[the study of a defect (r²SCAN, against HSE06's band edges)] ordered Rb0.5Na0.5O (P6_3/mmc, no. 194), interstitial H atom (H_i): energy of formation of the defect with the Fermi energy at the gap centre, in the growth limit that favours it = 0.48 eV
[r2SCAN meta-GGA] AsRhY (Pnma, no. 62), (101)-oriented surface: workfunction = 3.1 eV
[HSE (33% exchange) defect energies with mass action] ZnTe with 10% CdTe, doped with 10^19.29 cm⁻³ As, grown at 1000 °C with anion share 0.5: log₁₀ of the hole density in cm⁻³ = 19.29, log10 of the number of compensating elementary charges per cm³ = 16.2, supersaturation Δμ = -0.0298 eV
[VASP (PBEsol with hybrid band edges)] GaN:Mg (30% AlN, [Mg] = 10^15.5 cm⁻³, growth temperature 1000 °C, anion share 1): acceptor energy level = 0.736 eV
[r2SCAN meta-GGA] PbMg(CO3)2 (R32): calculated electronic band gap = 4.4 eV
[our DFT code (r²SCAN)] WS2:Nb ([Nb] = 10^20.3 cm⁻³, growth temperature 1100 °C, anion share 0) (remark: in holes, at the solubility limit): log10 of the maximum achievable doping in cm⁻³ = 20.37
[r²SCAN+rVV10] F6SnSr2 (C2/m, no. 12): magnetization M = 0.0 μB per atom
[PET-MAD] SrRu6P4 (P-6m2), (20-21) surface: transition-state energy for N2 dissociation (MLIP energies and geometries) = -0.25 eV, ΔE_ads of undissociated N2 (relaxed and computed with an ML potential) = -1.27 eV, machine-learned force field (MLFF) energy of side-by-side N2 dissociation products at MLFF-optimized geometries = -1.34 eV
[r²SCAN+rVV10] Ag4S4Ti (I-42m, no. 121): D_calc = 5.52 g/cm3, E_hull (compound itself excluded from the hull) = 16 meV/atom, cohesion energy = 3.88 eV per atom
[r2SCAN meta-GGA] GeLaRh3 (P4mm, no. 99): magnetization M = 0.0 μB per atom
[VASP (PBEsol with hybrid band edges)] GaAs, doped with 10^17.85 cm⁻³ Zn, grown at 900 °C with anion share 0.5 and 10^−1 bar of hydrogen, annealed at 400 °C: log₁₀ of the hole density in cm⁻³ = 17.78, log10 of the number of compensating elementary charges per cm³ = 14.84, log₁₀ of the solute saturation concentration in cm⁻³ = 20.10, supersaturation Δμ = -1.05 eV
[GGA-PBE] KS2Sc (R-3m, no. 166): calculated electronic band gap = 1.8 eV